Calculated properties

amorphous InGaZnO4, Zn atom (bonded to 5 O; 2.40 Å from the defect) at interstitial H (charge -1; as a hydroxyl; nearest metals Zn at 2.4 Å, In at 2.6 Å, In at 2.6 Å, Zn at 2.8 Å and In at 3.2 Å); HSE06 on r²SCAN geometries (remark: such values missed their lab check; a learned potential made the glass; it may ionize in a larger cell; metals trap two of the electrons, and in HSE06 such forms are almost never as stable as charge +1; includes a lasting rearrangement of the glass); ⁶⁷Zn quadrupole coupling C_Q (eQV_zz/h): -15.0 MHz